Simulation summary

When AgRuRh₂Co₂ in Pmm2 (periodic 1/1 multilayer) is calculated with DFT (PBEsol), the mean atomic volume is 13.2 Å^3/atom.

We ran revTPSS on YScN₂ in P4/mmm (periodic 1/1 multilayer) and found that its mean atomic volume is 13.2 Å^3/atom.